Simulation summary

monoclinic Li12Nb2Sb2O15(O2) (Cm)
functional: hybrid DFT (HSE06)
magnetic moment per atom: 0.00 Bohr magnetons per atom

cubic U3Ni3Sb4 (I-43d)
functional: DFT (PBEsol)
maximum local magnetic moment: 1.82 μB
μ_0M: 0.35 T
magnitude of the spin polarisation of the Fermi-level density of states: 100 %
ferromagnetic stabilization energy relative to the lowest competing magnetic order: 34 meV per magnetic atom

tetragonal La5Se4S4 (I-4)
functional: r²SCAN+rVV10
computed bandgap: 0.00 eV

trigonal Bi2MgO6 (P-31m)
functional: DFT (r2SCAN)
cell volume per atom: 12.9 Å³ per atom

TaNbCu2Al2 (Amm2), (011) surface
functional: DFT (r2SCAN)
E_surf: 2.37 J/m²

tetragonal Mo2FeB2 (P4/mbm)
functional: DFT (LDA)
maximum local magnetic moment: 1.41 μB
μ_0M: 0.38 T
magnitude of the spin polarisation of the Fermi-level density of states: 46 %
ferromagnetic stabilization energy relative to the lowest competing magnetic order: 7 meV per magnetic atom

triclinic Ca9Cd2CoZr12O36 (P1)
functional: DFT (r2SCAN)
crystal density: 4.77 g/cm3
energy relative to the most stable decomposition products: 36 meV atom⁻¹
E_coh per atom: 6.62 eV atom⁻¹

Tl2WO4 (C2)
functional: r²SCAN+rVV10
crystal density: 8.29 g/cm3
energy relative to the most stable decomposition products: -10 meV atom⁻¹
E_coh per atom: 5.26 eV atom⁻¹
measured: Tl2WO4 (hexagonal): density = 7.854 g/cm³

trigonal LaCrTeO6 (P-31c)
functional: DFT (r2SCAN)
maximum local magnetic moment: 2.40 μB
μ_0M: 0.00 T
ferromagnetic stabilization energy relative to the lowest competing magnetic order: -7 meV per magnetic atom

tetragonal MnCo8 (I4/mmm)
functional: DFT (r2SCAN)
cell volume per atom: 11.1 Å³ per atom

tetragonal CoSi4 (I4/mmm)
functional: DFT (r2SCAN)
ΔE_f: -0.11 eV atom⁻¹

SrZnSi (P63/mmc)
functional: DFT (r2SCAN)
magnetic moment per atom: 0.00 Bohr magnetons per atom

orthorhombic Zr3Mn2Ge3 (Cmcm)
functional: DFT (r2SCAN)
modulus of elasticity in shear: 78 GPa
Young's modulus (Y): 192 GPa

cubic Cu3AsS4 (P-43m)
functional: DFT (r2SCAN)
bulk modulus B: 81 GPa

layered perovskite Sr2MoO4 (I4/mmm)
functional: DFT (r2SCAN)
elongation of the Wulff polyhedron: 1
equilibrium crystal shape (ECS) flatness: 1.18
surface area fraction of the dominant form on the equilibrium crystal shape: 33 %
weighted surface energy of the Wulff shape: 1.07 J/m²
formation energy of a 5 nm nanoparticle: -2.621 eV atom⁻¹
equilibrium morphology sphericity: 0.91

hexagonal NiCu8Ge3 (P6_3)
functional: DFT (r2SCAN)
modulus of elasticity in shear: 46 GPa
Young's modulus (Y): 123 GPa

orthorhombic Cu4GaTi3Ru4O24 (Immm)
functional: DFT (r2SCAN)
crystal density: 5.69 g/cm3
energy relative to the most stable decomposition products: 65 meV atom⁻¹
E_coh per atom: 5.00 eV atom⁻¹
total DOS at the Fermi energy: 0.30 per eV per atom

monoclinic In7Ga8Al16SbO48 (P2)
functional: hybrid DFT (HSE06)
computed bandgap: 2.95 eV

trigonal Hg6SiAs2S2F6 (P3m1)
functional: r²SCAN+rVV10
E_exf: 22.2 meV Å⁻²

monoclinic BeGaSiN3 (Cc), H(i) center
functional: DFT (r2SCAN)
interstitial hydrogen binding energy: -3.29 eV
ΔV on adding one H atom: 2.5 Å3
H-induced change in net cell magnetic moment (one atom added): 1 μB

Ta2C (P63mc), (10-13) surface
functional: DFT (r2SCAN)
E_surf: 3.29 J/m²

tetragonal Cu2BeSiO4(110) surface (I-42m)
functional: r²SCAN+rVV10
E_surf: 0.76 J/m²

monoclinic Sr8Mn7TaSe8O48 (C2)
functional: r²SCAN+U
ΔE_f: -1.88 eV atom⁻¹

monoclinic Mn2Fe7Si3(20-1) surface (P2_1/m)
functional: DFT (r2SCAN)
E_surf: 1.96 J/m²

Tb2Ge2O7 (Fd-3m), neutral O vacancy
functional: DFT (r2SCAN)
remark: 4f moments left out
net magnetic moment of the vacancy supercell relative to the pristine supercell: 0.00 μB

LuPtPb (F-43m), (110) surface
functional: RPBE
ΔE_C (RPBE): 3.12 eV
adsorption energy of CH3 calculated with the RPBE functional: 0.73 eV
difference in adsorption energy (C minus CH3) calculated with the RPBE functional: 2.39 eV

cubic BaZrO3 (Pm-3m)
functional: an optimally tuned hybrid (PBE-based)
tuned amount of Fock exchange in the short range: 24.8 %
spatial spread of the Wannier orbital on which the hybrid functional is tuned: 1.78 Å²

tetragonal MgHg2ZnTe4 (I-42m)
functional: r²SCAN+rVV10
ΔE_f: -0.46 eV atom⁻¹

tetragonal Sc3Hf2N5 (I4/mmm)
functional: DFT (r2SCAN)
magnetic moment per atom: 0.00 Bohr magnetons per atom

NbS (P-6m2)
functional: DFT (r2SCAN)
modulus of elasticity in shear: 106 GPa
Young's modulus (Y): 267 GPa

rhombohedral Cs8NaLi3Ge12As4 (R3)
functional: hybrid DFT (HSE06)
computed bandgap: 2.20 eV

trigonal KCu2PSe4 (P3_121)
functional: r²SCAN+rVV10
cell volume per atom: 22.9 Å³ per atom